Calculated properties

K2GaYO4 (#10) by HSE -> computed direct band gap 4.182 eV